Simulation summary

Compound  Symmetry  Functional  Remark  Result
rhombohedral SbI₃ (101̄1) covered by HfO₂ (010) [Pbca]  -  r2SCAN+rVV10 with HSE06 band edges  -  VBO (HfO₂ − SbI₃) -2.66 eV; CBO (HfO₂ − SbI₃) 1.16 eV
B2 ThTe (110)/orthorhombic K₂S₃ (010)  -  r2SCAN+rVV10 with HSE06 band edges  this method failed a lab check: a barrier's change between two metals on one substrate  Ec − EF at the interface 0.578 eV; EF − Ev at the interface 1.79 eV
BiAsO₄  P2₁/c  HSE06  -  calculated band gap Eg 4.82 eV
Sr₂YSbO₆  P2₁/c  r2SCAN  -  compression modulus 145 GPa
Zr₅Sn₃C  P6₃/mcm  r2SCAN  -  compression modulus 120 GPa
PtSi on Ga2AsSb(110)  -  r2SCAN  -  specific interfacial energy 0.663 J/m²
cubic GaAs (111)A covered by rhombohedral Cs₂O (0001), coincidence cell 2  -  r2SCAN+rVV10 with HSE06 band edges  -  VBO (Cs₂O − GaAs) 0.573 eV; CBO (Cs₂O − GaAs) 1.53 eV
WSe2 on PtTeSe  -  HSE06 with r2SCAN's spin-orbit shift  -  calculated band gap of PtTeSe 1.13 eV; calculated band gap of WSe₂ 1.72 eV